Simulation summary

Within r2SCAN+rVV10, the reaction SiH2Cl2(g) → SiH2Cl* + Cl* (dissociative adsorption) at two bonded surface atoms (bare Si and bare Si) on Si(110) surface with all other surface sites capped by H (surface cell area 1.25 nm²) is found to have a d(Si–Si) at the TS (bond formed) of 2.96 angstrom, a TS distance between the Cl and Si atoms that become bonded of 2.37 angstrom, a transition-state interatomic distance of the Si–Cl bond broken in the reaction of 2.20 angstrom and a lower bound on the imaginary mode frequency at the first-order saddle point of 56 cm⁻¹.